Task: estimate the transition-state theory on rev-vdW-DF2//r²SCAN+rVV10 result for the reaction O-H* + HfCl4 → O-HfCl3* + HCl at a full inhibitor layer of phenylphosphonic acid (bound by PhPO3H2 + OH* → PC6H5O3* + H* + H2O; 3.3 per nm²), less one molecule per cell, on a-HfO2 slab with 6.7 surface OH per nm² (1.19 nm² cell, gas at 10 Pa) (remark: not checked against measurements; from a constrained structure, not a true saddle; one patch of a glass that a learned potential made; the true top may be higher; with estimated vibrations).
Answer: log10 of the net rate per site in s⁻¹ at 150 °C, ignoring competing reactions 0.0, log10 of the net rate per site in s⁻¹ at 250 °C, ignoring competing reactions 0.7 and log10 of the net rate per site in s⁻¹ at 350 °C, ignoring competing reactions 0.4

Task: estimate the transition-state theory on optB88-vdW//r²SCAN+rVV10 result for tricarbonyl(1,3-cyclohexadiene)ruthenium adsorbed on a full inhibitor layer of ethanol (bound by EtOH → C2H5O* + ½ H2; 6.7 per nm²), less one molecule per cell, on bare TiN(100) (1.78 nm² cell, gas at 10 Pa) (remark: not checked against measurements; with estimated vibrations).
Answer: lg θeq for molecular adsorption at 250 °C, with no reactions considered -6.8

Q: What does r²SCAN+rVV10 give for the reaction [C4H9S]* + WCl5 → Cl* + [C4H9S]WCl4 at a full inhibitor layer of butanethiol (bound by BuSH → C4H9S* + ½ H2; 6.1 per nm²) on clean (110) surface of tungsten (1.48 nm² cell) (remark: an inhibitor lifts off the surface, over an unknown barrier; includes a rearrangement of the surface)?
A: The r‡(W–S) for the reacting atoms is 2.28 Å, the shorter reacting W-Cl distance at the transition state is 2.77 Å and the longer reacting W-Cl distance at the transition state is 3.36 Å.

Q: What does transition-state theory on r²SCAN+rVV10 give for the reaction Ru(acac)3 → C15H20O6Ru* + H* (by C-H scission; Ru(acac)3 = tris(acetylacetonato)ruthenium) on clean (0001) surface of ruthenium (1.57 nm² cell, gas at 10 Pa) (remark: this method missed its lab check on sticking probabilities; assumes that the H is carried off; crowded by its periodic images; the adsorbed molecule has a nearly broken bond)?
A: The log10 of the net rate per site in s⁻¹ at 150 °C, ignoring competing reactions is -1.3, the log10 of the net rate per site in s⁻¹ at 250 °C, ignoring competing reactions is 1.3, the log10 of the net rate per site in s⁻¹ at 350 °C, ignoring competing reactions is 3.0 and the log10 of the net rate per site in s⁻¹ at 450 °C, ignoring competing reactions is 3.8.

Q: What does r²SCAN+rVV10 give for the reaction Si(NCO)4 → Si(NCO)3* + NCO* on clean (111) surface of copper (0.88 nm² cell) (remark: an unconfirmed saddle)?
A: The lower bound on the imaginary frequency of the transition state is 163 cm-1 and the ZPE correction to the transition-state energy, relative to the separated reactants is -0.05 eV.

Task: estimate the transition-state theory on optB88-vdW//r²SCAN+rVV10 result for the reaction O-[C6H15Si]* + HfCl4 → O-HfCl3* + [C6H15Si]Cl at a full inhibitor layer of (tert-butyl)(dimethylamino)dimethylsilane (bound by SiMe2(tBu)(NMe2) + H* → SiC6H15* + C2H7N; 2.1 per nm²), less one molecule per cell, on a-SiO2 slab with 4.1 surface OH per nm² (1.45 nm² cell, gas at 10 Pa) (remark: not checked against measurements; one patch of a glass that a learned potential made; the slab has a lower form; with estimated vibrations).
Answer: log10 of the surface reaction rate constant relative to the adsorbed state, k in s⁻¹, T = 250 °C -6.6